Computed values

rev-vdW-DF2 gives the reaction Ti(CH3)Cl3* + H* → TiCl3* + CH4* on Si/Ti-terminated C54-TiSi2(131) (axes a < b < c) a TS Ti···C distance (bond cleavage) of 2.23 angstrom, a transition-state C–H distance for the bond being formed of 1.73 angstrom, a ν‡ (magnitude of the imaginary frequency, fixed slab) of 818 cm^-1, a net Bader charge of the adsorbate at the transition state of -0.84 e and a ZPE correction to Ea,fwd of -0.01 eV.

rev-vdW-DF2 predicts that the reaction Ti(CH3)2(Cp)* → Ti(CH3)2* + (Cp)* on Si/Ti-terminated Ti5Si3(0001) (remark: the saddle has no imaginary mode on a rigid slab; the program warned about an electronic state; the barrier may be far too high, as the path may not begin at the reactant's lowest pose; an earlier saddle may be higher) has a TS Ti···C distance (bond cleavage) of 2.93 angstrom, a net Bader charge of the adsorbate at the transition state of -1.13 e and a ZPE correction to Ea,fwd of 0.00 eV.